[r2SCAN] hexagonal Zr [P6₃/mmc], decohesion between adjacent (101̄1) planes, cleaved between atomic layers spaced 2.06 Å apart (remark: r2SCAN probably overstates the clean faces' magnetism): cleavage stress σ at an opening of 1.05 Å (unrelaxed) = 15.1 GPa, cleavage stress σ at an opening of 1.4 Å (unrelaxed) = 13.7 GPa, cleavage stress σ at an opening of 1.9 Å (unrelaxed) = 10.6 GPa, cleavage stress σ at an opening of 2.6 Å (unrelaxed) = 6.30 GPa, cleavage stress σ at an opening of 3.6 Å (unrelaxed) = 2.24 GPa
[r2SCAN] monoclinic Ga₂O₃ [C2/m], decohesion between adjacent (2̄01) planes, β-Ga2O3 type, a > c > b, monoclinic angle 104°, cut across a 1.07 Å interlayer spacing, Ga termination on both faces: cleavage stress σ at an opening of 1.4 Å (unrelaxed) = 16.9 GPa, cleavage stress σ at an opening of 1.9 Å (unrelaxed) = 9.28 GPa, cleavage stress σ at an opening of 2.6 Å (unrelaxed) = 3.92 GPa, cleavage stress σ at an opening of 3.6 Å (unrelaxed) = 0.95 GPa